DFT results

With HSE06, we obtain for As substituting for O in a sheet of OsTlOCl4 (1 in 4) a work function of 6.65 eV.

Calculations on the (100) face of Ni4Cu3Zn [I4/mmm] (film thickness 9.9 Å) with PBEsol yield a work function of 5.07 eV.

With BEEF-vdW, we obtain for a film, in (11-20) orientation, of YScAu2Ga2 (around 9 Å in thickness) a work function of 4.44 eV.

With EV93, we obtain for the (010) face of Hf2CoSi2 [C2/m] (film thickness 3.8 Å) a work function of 3.99 eV.

Calculations on the (11-20) face of MgHf2C [R-3m] (film thickness 6.5 Å) with r2SCAN yield a work function of 3.31 eV.

With PBEsol, we obtain for the (110) face of TiMnIrGe [F-43m] (film thickness 10.5 Å) a work function of 4.49 eV.

With HISS, we obtain for a film, in (10-10) orientation, of RhPdAs (approximately 11 Å thick, indexed in the ordered unit cell, with Cu on the outermost Pd sites) a work function of 4.59 eV.

Calculations on the (100) face of TiPtNiZn [I-4m2] (film thickness 7.6 Å) with WC yield a work function of 4.17 eV.

Calculations on the (100) face of Cr4Ru [I4/m] (film thickness 9.6 Å) with r2SCAN yield a work function of 4.30 eV.

Calculations on the (10-11) face of Ta10Ge7 [P-31m] (film thickness 8.4 Å) with HSE06 yield a work function of 3.95 eV.

Calculations on the (11-20) face of Zr6AlO [R-3] (film thickness 4.2 Å) with r2SCAN yield a work function of 3.52 eV.

Calculations on a film, in (110) orientation, of Mg3PdZn (approximately 9 Å thick, indexed in the ordered unit cell, with Al on the outermost Mg sites) with PBEsol yield a work function of 3.93 eV.

Calculations on the (101) face of Mg4NbPd5 [P4/mmm] (film thickness 8.7 Å) with r2SCAN+rVV10 yield a work function of 3.87 eV.

Calculations on the (11-20) face of Hf2C [R-3m] (film thickness 8.1 Å) with LDA yield a work function of 3.47 eV.

Calculations on a film, in (101) orientation, of Fe3Pt2Pd (~10 Å thick ({301} of the parent tetragonal lattice), outermost Pt replaced by Ag) with v2-sregTM yield a work function of 4.39 eV.

With vdW-DF3-opt1, we obtain for the (10-11) face of Ca3Sn [P63/m] (film thickness 12.4 Å) a work function of 3.34 eV.

Calculations on the (010) face of Y2Ni2Ga [Immm] (film thickness 5.3 Å) with PBEsol yield a work function of 3.83 eV.

With PBEsol, we obtain for the (100) face of UCuPO [P4/nmm] (film thickness 3.7 Å) a work function of 4.01 eV.

With HSE06, we obtain for the (11-20) surface of Ta3Ru4Al [R-3m] (6.6 Å film) a work function of 4.73 eV.

Calculations on the (100) face of MoRu4Al3 [I4/mmm] (film thickness 8.5 Å) with PBEsol yield a work function of 4.94 eV.

Calculations on the (311) face of samarium dihydride (SmH2) [Fm-3m] (film thickness 8.2 Å) with PBEsol yield a work function of 2.52 eV.

With HSE06, we obtain for the (10-10) surface of kotulskite (PdTe) [P63/mmc] (14.4 Å film) a work function of 4.97 eV.

With rVV10, we obtain for a 2D sheet of NbMo2SSe5 [Cm] (number of layers: 2) (remark: doubtful) a work function of 5.61 eV.

With PBEsol, we obtain for the (100) surface of MnFeCoNi [I-4m2] (5.2 Å film) a work function of 4.75 eV.

With HSE06, we obtain for the (110) face of ZrAg2In [Fm-3m] (film thickness 9.5 Å) a work function of 4.47 eV.

With MS-PBEl, we obtain for the (110) face of InSn2Te4 [I-42d] (film thickness 3.7 Å) a work function of 5.08 eV.

With PBEsol, we obtain for the (110) face of PtCu2Al [F-43m] (film thickness 4.2 Å) a work function of 4.80 eV.

With r2SCAN+D3(BJ)-ATM, we obtain for the (001) face of SrTcO3 [C2/m] (film thickness 12.3 Å) a work function of 3.86 eV.

With r2SCAN, we obtain for the (100) face of PtPd2Ag6 [C2/m] (film thickness 12.7 Å) a work function of 4.27 eV.

With SOGGA, we obtain for the (100) surface of TiCo2Al2 [I4mm] (11.2 Å film) a work function of 3.89 eV.

Calculations on the (110) surface of ScTiPd2 [P4/mmm] (4.5 Å film) with SOGGA yield a work function of 3.68 eV.

With r2SCAN, we obtain for a film, in (110) orientation, of Ru2Rh2NiAl5 (≈8 Å thick, Ru → Cu substitution at the outermost Ru sites) a work function of 4.87 eV.